* WMo₃S₈ (P6̄m2): SevenNet-0+D3(BJ) (machine-learned potential) formation energy -1.04 eV per atom
* CsFeS₂ (Imm2): LDA largest spin moment on one atom 3.089 μB
* Li₄Fe₄S₄Te₃Se (P3m1): PBE volume 19.8 Å³ per atom
* HfNb₂WO₈ (Pmmm): PBE density of states within about 0.4 eV of the Fermi level 0.477 states/eV per atom
* GeSi₂O₆ (C2), neutral vacant germanium site, 36-atom supercell, elemental reference states: PBE (remark: doubtful: it includes the strain energy of another functional's geometry) formation energy 12.09 eV
* InSbTe₃, arsenic dopant on a tellurium site (next to 3 In and 3 Sb) in a sheet, on 1 of 12 sublattice sites: PBE substitution energy 0.88 eV
* Mg3CdZn2O6 (P1), neutral O vacancy (site 6 of 6), 24-atom cell: PBEsol mean outward shift of the defect site's first shell of neighbours -0.060 Å, largest shift of a host atom 0.706 Å
* SrMg2CO (P3m1), (11-20) surface, 5.6 Å film: MACE-MPA-0+D3(BJ) (machine-learned potential) surface energy 1.17 J/m²
* Ti₂Ga (P6₃/mmc), (101̄0)-oriented surface, thickness t = 7.8 Å: PBEsol work function 3.93 eV
* VMo₄ (Fmmm), (010)-oriented surface, thickness t = 6.7 Å: PBE surface energy 2.90 J/m²
* GaBAs₂ (P3m1), (112̄0)-oriented surface, thickness t = 3.7 Å: PET-OMat-S (machine-learned potential) surface energy 0.30 J/m²
* CuPt-ordered Ga2PAs (R3m), neutral As-on-P antisite, 28-atom cell, from the pure elements: PBEsol formation energy 0.15 eV